| formula | symmetry | case | method | remark | result |
|---|---|---|---|---|---|
| diamond-cubic Ge | - | Sb-Si pair (Sb<sub>Ge</sub>–Si<sub>Ge</sub>), at the measured lattice, charge +1, C3v symmetry, local vibrational mode: the highest of 2, 2-fold degenerate | r2SCAN | - | Δω<sub>harm</sub> (²⁸Si→³⁰Si at defect Si) -10.4 1/cm |
| cubic Y<sub>2</sub>O<sub>3</sub> | Ia-3, #206 | Hf-H pair (Hf<sub>Y</sub>–H<sub>i</sub>), charge -1, C1 symmetry, local vibrational mode: the 2nd highest of 3 | r2SCAN | - | deuterium isotopic shift Δν in the harmonic approximation (D substituted for the defect H) -312.0 1/cm; ν(H)/ν(D) (harmonic, H → D at the defect) 1.390 |
| ferroelectric orthorhombic HfO<sub>2</sub> | - | C-Ti pair (C<sub>O</sub>–Ti<sub>Hf</sub>), charge +2, at a 3-fold site of O, C1 symmetry, local vibrational mode: the only one | r2SCAN | its lab check passed, but had no case like this | change in harmonic wavenumber when the defect's carbon-12 atom is replaced by carbon-13 -26.9 1/cm |
| 2H-WS2 | P63/mmc | Mo on W's site next to interstitial H, 2H polytype, at the measured lattice, charge -1, Cs symmetry, local vibrational mode: the 2nd highest of 4, a bend or wag of H across its bond to S | r2SCAN | - | deuterium isotopic shift Δν in the harmonic approximation (D substituted for the defect H) -234.9 1/cm; ν(H)/ν(D) (harmonic, H → D at the defect) 1.395; isotopic shift of the harmonic frequency on replacing ³²S with ³⁴S at one site 1.45 Å from the H atom of the defect -0.5 1/cm |
| 2H-MoS2 | P63/mmc | C on S's site next to Re on Mo's site, 2H polytype, at the measured lattice, charge +1, Cs symmetry, local vibrational mode: the 3rd highest of 3 | r2SCAN | - | change in harmonic wavenumber when the defect's carbon-12 atom is replaced by carbon-13 -20.5 1/cm |
| hexagonal GaN | - | B-F pair (B<sub>Ga</sub>–F<sub>i</sub>), charge 0, C1 but nearly Cs symmetry, local vibrational mode: the 6th highest of 7, in a phonon gap | r2SCAN | its lab check passed, but had no case like this | ¹¹B→¹⁰B isotope shift of the harmonic frequency for the defect's B atom 3.4 1/cm; ν<sub>harm</sub>(¹⁵N) − ν<sub>harm</sub>(¹⁴N) for substitution of one N at a distance of 1.63 Å from the defect B -5.5 1/cm |
| bixbyite In2O3 | Ia-3 | Al on In's site next to Si on In's site, charge +1, C1 symmetry, local vibrational mode: the 3rd highest of 8 found about its light atoms, mainly a stretch of O-Si | r2SCAN | its lab check passed, but had no case like this; the structure may be metastable in r2SCAN; the defect has a further local mode, which wasn't calculated | Δω<sub>harm</sub> (²⁸Si→³⁰Si at defect Si) -7.5 1/cm; change in harmonic vibrational frequency on ¹⁸O labelling of one ¹⁶O lying 1.70 Å from the Si of the defect -26.8 1/cm |
| monoclinic ZrO2 | P21/c | Nb on Zr's site next to Si on Zr's site, charge 0, C1 symmetry, local vibrational mode: the 2nd highest of 2, mainly a stretch of O-Si | r2SCAN | its lab check passed, but had no case like this | Δω<sub>harm</sub> (²⁸Si→³⁰Si at defect Si) -7.4 1/cm; change in harmonic vibrational frequency on ¹⁸O labelling of one ¹⁶O lying 1.65 Å from the Si of the defect -30.0 1/cm |
| wurtzite ZnO | P63mc | Cu on Zn's site next to N on O's site, charge -1, C3v symmetry, local vibrational mode: the 2nd highest of 2, degenerate | r2SCAN | its lab check passed, but had no case like this; may lie within the host's longitudinal optical band | harmonic ¹⁴N → ¹⁵N isotope shift for the defect N atom -16.4 1/cm |
| 4H-SiC | P6<sub>3</sub>mc, #186 | C-Mg pair (C<sub>Si</sub>–Mg<sub>Si</sub>), 4H polytype, charge +1, Cs symmetry, local vibrational mode: the highest of 4, mainly a stretch of C-C | r2SCAN | the ground state's spin is unsure | change in harmonic wavenumber when the defect's carbon-12 atom is replaced by carbon-13 -25.1 1/cm; harmonic isotope shift ν(¹³C) − ν(¹²C) for one C neighbor 1.43 Å from the defect's C -19.6 1/cm |
| alpha-quartz GeO2 | P3121 | Al on Ge's site next to P on Ge's site, charge 0, C1 symmetry, local vibrational mode: the 3rd highest of 12, mainly a stretch of O-P | r2SCAN | its lab check passed, but had no case like this | change in harmonic vibrational frequency on ¹⁸O labelling of one ¹⁶O lying 1.55 Å from the P of the defect -37.6 1/cm |
| cubic diamond (C) | - | C-C pair (C<sub>i</sub>–C<sub>i</sub>), charge 0, C1 symmetry, local vibrational mode: the 3rd highest of 5 found about its light atoms, mostly of atoms other than the defect's C and C | r2SCAN | the defect has a further local mode, which wasn't calculated | ¹²C→¹³C isotope shift of the harmonic frequency with both defect C atoms substituted -6.5 1/cm; harmonic isotope shift ν(¹³C) − ν(¹²C) for one C neighbor 1.28 Å from the defect's C -32.2 1/cm |
| ZB GaAs | - | Mg-Li pair (Mg<sub>Ga</sub>–Li<sub>i</sub>), charge 0, C2v symmetry, local vibrational mode: the 3rd highest of 6 | r2SCAN | - | harmonic frequency shift on replacing the defect's ⁷Li with ⁶Li 25.2 1/cm; harmonic wavenumber shift Δν̃ of the ²⁶Mg-labelled defect relative to the ²⁴Mg defect -0.4 1/cm |
| zincblende InP | F-43m, #216 | Be-Mg pair (Be<sub>In</sub>–Mg<sub>In</sub>), charge 0, Cs symmetry, local vibrational mode: the 11th highest of 11 found about its light atoms, in a phonon gap | r2SCAN | its lab check passed, but had no case like this; the defect has a further local mode, which wasn't calculated; further local modes may be missing | harmonic wavenumber shift Δν̃ of the ²⁶Mg-labelled defect relative to the ²⁴Mg defect -1.8 1/cm |
| HfZrO<sub>4</sub> | Pc, #7 | N-Si pair (N<sub>O</sub>–Si<sub>Hf</sub>), polar orthorhombic phase, Hf and Zr in alternate (001) planes, charge +2, at a 4-fold site of O, C1 symmetry, local vibrational mode: the highest of 4, mainly a stretch of O-N | r2SCAN | its lab check passed, but had no case like this | harmonic ¹⁴N → ¹⁵N isotope shift for the defect N atom -16.8 1/cm; change in harmonic vibrational frequency on ¹⁸O labelling of one ¹⁶O lying 1.37 Å from the N of the defect -30.4 1/cm |